First-principles data

- w-AlN, H_i, charge state -1, C_3v symmetry: DFT-r2SCAN mean distance from H to 3 Al neighbours (for the defect's H) 1.746 Å, net spin moment 0 μB